First-principles data

formula & space group & case & functional & remark & result \\
\hline
diamond cubic Si & Fd-3m & Pt on Si's site next to Te on Si's site, in its lowest form at each charge & r2SCAN & the spin is unsure & relaxation volume in charge state 0 11.5 Å³; (dE_f/dε_∥)_min over orientations, (001) biaxial strain, tension positive, q = 0 -177 meV/%; maximum dE_f/dε over defect orientations for biaxial tensile strain in the (001) plane, charge state 0 -44 meV/%; dE_f/dε for uniaxial stress ∥ [110] (ε > 0 in tension, q = 0, min. over orientations) -109 meV/%; maximum ∂E_form/∂ε over orientations, uniaxial tension along [110] with lateral relaxation, charge state 0 33 meV/% \\
monoclinic HfO2(001) between TaN(001) electrodes & - & Hf atom (bonded to 4 O at 1.97 to 2.20 Å and 1 C at 2.19 Å; bonded to the added C; 2.9 Å into the monoclinic HfO2(001) from the electrode's outer plane) at C on O's site (2.2 Å into the monoclinic HfO2(001) from the electrode's outer plane) in a stack & PBEsol ΔSCF on r2SCAN geometries & atoms' shifts narrowly missed their lab check; one small model of the interface; the stack has a lower, rebuilt form; a final state screened by an electron from the metal, up to 1 eV under the poorly screened one; the oxide's binding energies are probably too high & Hf 4f binding-energy shift from gaseous HfF4 (Fermi-level reference for the solid, vacuum-level reference for the gas) -9.22 eV \\
adsorbed CH2NH2 → adsorbed CHNH2 + adsorbed H on η2-CuAl(001) with Al/Cu termination, lattice axes labelled so that b < c < a & - & - & r2SCAN+rVV10//rev-vdW-DF2 & not checked against measurements & reaction energy relative to isolated adsorbed species, without coadsorbate interactions 1.04 eV \\
Hf0.5Zr0.5O2 (polar orthorhombic Pca2₁) doped with Mg on 6.25% of the cation sublattice and charge-balanced by vacancies on 3.12% of O sites & - & clamped to the polar phase's (111) plane at +2% biaxial strain, in its own lowest orientation, one quasi-random Hf15Zr15Mg2O62 cell & r2SCAN+rVV10 & - & volume per cation 33.99 Å³; mean biaxial stress (tension positive) 5.4 GPa \\
hydroxylated α-Al2O3(0001) slab bearing 15.3 bridging OH per square nanometer of surface & - & band of the bend of OH bonded to two Al (the highest in wavenumber of 3 such; one mode per cell) at the reacting site after the step O-SiMe3* + Al2Me6 → O-Al2Me5* + SiMe4 (earlier: SiMe3(NMe2) binds at O-H and loses NMe2 as HNMe2), 1.4 nm² cell & PBEsol & not checked against measurements; the product may have lower forms; rough, from few k-points & infrared band strength per cell, summed over the two in-plane axes 29 km/mol \\
Ti/Cu(110) (single adatom, 1.5% biaxial tensile strain) & - & - & transition-state theory on r2SCAN+rVV10 & not checked against measurements; the adatom is metastable, as it's lower once it enters or rearranges the surface; a lower route may have been missed; the prefactor is assumed, and may be tenfold off & atomic exchange rate per path, adatom with surface atom, at 25 °C 1.2e+07 s⁻¹; atomic exchange rate per path, adatom with surface atom, at 100 °C 1.4e+08 s⁻¹; atomic exchange rate per path, adatom with surface atom, at 250 °C 2.4e+09 s⁻¹; atomic exchange rate per path, adatom with surface atom, at 400 °C 1.1e+10 s⁻¹ \\
layered hexagonal GaN alloyed with Li and Ta (16.7% and 16.7% of the cation sublattice, respectively), flat layers imposed & - & stress-free, one quasi-random Ga32Li8Ta8N48 cell & r2SCAN & not checked against measurements & a-axis lattice constant 3.387 Å; c lattice parameter 4.596 Å \\
a-InGaZnO (In:Ga:Zn = 3:1:1) & - & In atom (bonded to 6 O; to 5 O without the defect; 3.14 Å from the defect) at an O vacancy (charge +2; the missing O was bonded to 4 In; nearest metals In at 2.2 Å, In at 2.6 Å, In at 2.7 Å, In at 3.1 Å and In at 3.6 Å) & r2SCAN & not checked against measurements; a learned potential made the glass; without the cell's charged background, about 0.2 eV higher per unit of positive charge; with the core hole its sign may differ & In 1s binding energy shift in the initial-state approximation, relative to the In mean in the pristine film 0.30 eV; initial-state ΔBE(In 1s) vs. the same atom without the defect -0.15 eV \\
OH⁻(aq) with N(CH3)4⁺(aq) cleaving the Si-Si bond of SiH2-Si on an edge of a ten-atom silicon cluster capped with H modelling a (100) surface & - & 3 further explicit waters, etchant at 1 mol/L, its parts already together, associative path & ωB97M-V/C-PCM//B3LYP-D4 & this method missed its lab check; the change with temperature is unreliable & log10 of the reaction rate per bond in 1/s from the Eyring equation at 80 °C with the preassociated etchant complex at 1 M 6.1 \\
Ti2CN & I41/amd & niobium interstitial, an ordered alloy & PBEsol on r2SCAN geometries & not checked against measurements; it pushes an atom of Ti off its site & solution energy of Nb relative to bulk Nb 8.98 eV \\
2H-tungsten diselenide & - & tantalum-hydrogen pair (Ta_W–H_i), 2H polytype, at the measured lattice, charge 0, atom: W with 1 H at 1.89 Å and 6 Se at 2.52 to 2.56 Å, 1.9 Å from the defect & r2SCAN ΔSCF & such values missed their lab check, which had only other elements & binding-energy shift of the W 4f photoemission peak from its position in the defect-free material 0.32 eV; initial-state component of the tungsten 4f XPS chemical shift, referenced to the defect-free host 0.30 eV; final-state contribution to the W 4f core-level shift relative to the perfect crystal 0.02 eV \\
monoclinic ZrO2 & P21/c & Nb on Zr's site next to interstitial F, charge +1, spin 1/2, about C1 symmetry & DD-PBE0 on HSE06 geometries & a lower, rearranged state exists & spin population summed over all F atoms 0.09 electrons; spin population summed over all Nb atoms 0.00 electrons; spin population summed over all O atoms 0.93 electrons; spin population summed over all Zr atoms -0.02 electrons \\
fluorine-terminated bixbyite-type In2O3(111) with a F surface density of 3.4 nm⁻² & - & reaction In* + 3 F* + 2 Si(CH3)3(OCH3)(g) → In vacancy + InF(OCH3)2(g) + 2 SiF(CH3)3(g) at a top In atom (originally bonded to 3 O and 3 F), 1.78 nm² cell & HSE06-D3(BJ)//r2SCAN+rVV10 & r2SCAN+rVV10 missed its lab check on which materials etch & overall ΔE per removed atom 5.75 eV \\
4H-silicon carbide & - & carbon-carbon pair (C_i–C_i), net spin 1 μB at charge +1 and 0 μB at charge 0 & r2SCAN & such values missed their lab check & photoluminescence linewidth at 0 K for recombination of a conduction-band electron with the defect in charge state +1 0.46 eV \\
amorphous indium zinc oxide with an atomic In:Zn ratio of 1:5 & - & O atom (bonded to 4 Zn at 1.91 to 1.98 Å), defect-free, quenched sample 3 & r2SCAN with semicore states & such values missed their lab check; a learned potential made the glass & oxygen-17 quadrupolar coupling C_Q 1.62 MHz \\
crystalline W & Im-3m & etch reaction W(s) + 2 CO(g) → W(CO)2(g) & RPBE//r2SCAN+rVV10 & not checked against measurements & overall ΔE per removed atom 3.88 eV \\
α-quartz SiO2(10-10) with 7.6 vicinal silanols per nm² & - & C atom (in C2H6Al; bonded to 3 H and Al; one of 2 alike) of the adsorbed product of the step O-H* + AlMe3 → O-AlMe2* + CH4, coverage 0.76 per nm² & HSE06 ΔSCF on r2SCAN+rVV10 geometries & not checked against measurements; the product may have lower forms & ΔBE(C 1s) vs. C bonded to 3 H and Al in AlMe3(g) -0.87 eV \\
amorphous indium zinc oxide with an atomic In:Zn ratio of 1:2 & - & O atom (bonded to 1 In and 3 Zn; 3.28 Å from the defect) at an O vacancy (charge +2; the missing O was bonded to 3 Zn; nearest metals Zn at 2.1 Å, Zn at 2.2 Å, Zn at 2.8 Å, Zn at 2.8 Å and Zn at 3.2 Å) & r2SCAN & not checked against measurements; a learned potential made the glass; without the cell's charged background, about 0.2 eV higher per unit of positive charge; with the core hole its sign may differ & O 1s binding energy shift in the initial-state approximation, relative to the O mean in the pristine film 0.28 eV; initial-state ΔBE(O 1s) vs. the same atom without the defect 0.10 eV \\
reaction Al(C2H5)3* → Al(C2H5)2* + C2H5* on Al/Sc-terminated Al3Sc(111) precovered with 2.5 Me-amd per nm² & - & 2.03 nm² cell, Me-amd: N,N'-dimethylacetamidinate & optB88-vdW//rev-vdW-DF2 & the same calculation in rev-vdW-DF2 missed its lab check on clean surfaces' barriers; the layer rearranges into a higher form than its reference, and a lower one may exist & barrier height from the adsorbed reactant to the transition state 0.92 eV; energy of the activated complex relative to the reactant in the gas phase -0.18 eV \\
H transfer to the surface (SiH2I2* → SiHI2* + H*) on the Si-terminated CoSi2(111) slab with a preadsorbed I layer of 6.3 atoms nm⁻² & - & 1.12 nm² cell & optB88-vdW//rev-vdW-DF2 & the same calculation in rev-vdW-DF2 missed its lab check on clean surfaces' barriers; the layer rearranges into a lower form than its reference; the layer has a lower arrangement that the search missed & reverse barrier height, E_b,rev, from products at infinite separation on the surface 0.93 eV \\
Ni(CH2CHCH2)2 adsorbed on Ni/Si-terminated NiSi(010) (axes b < a < c) & - & - & detailed balance with unit sticking on RPBE//rev-vdW-DF2 & the same calculation in rev-vdW-DF2 missed its lab check on binding energies; some starts fell apart, so it may be short-lived & log10 k_des (s⁻¹) at 200 °C 1.5; log10 k_des (s⁻¹) at 300 °C 4.6; log10 k_des (s⁻¹) at 400 °C 6.7 \\
Si3N4(0001) (β phase) covered by NH2 at 6.0 per nm² and NH at 6.0 per nm² & - & etch step (*N)2(*NH)SiF + HF(g) → (*N)(*NH)SiF2 + *NH (HF breaking the Si-N back bond (to *N)), 1.50 nm² cell & ωB97M-V//r2SCAN+rVV10 & not checked against measurements & ΔE_ads before reaction (negative if bound) -0.66 eV; E(product) − E(separated reactants) 0.09 eV; ΔE_rxn (separated reactants → product, most favourable site found) -0.16 eV \\
a-InGaZnO (In:Ga:Zn = 1:1:4) & - & defect-free, quenched sample 6 & HSE06 ΔSCF on r2SCAN geometries & such values missed their lab check; a learned potential made the glass & change in the mean O 1s − In 3d binding energy difference relative to crystalline In2O3 0.05 eV; Δ(ΔBE) vs. crystalline β-Ga2O3 (mean O 1s BE minus mean Ga 2p BE) -0.14 eV; change in the mean O 1s − Zn 2p binding energy difference relative to crystalline ZnO -0.19 eV \\
cubic scandium oxide & - & interstitial tin diffusion, path: the lowest for long-range travel, charge +4 & PBEsol & not checked against measurements & E_mig 2.29 eV \\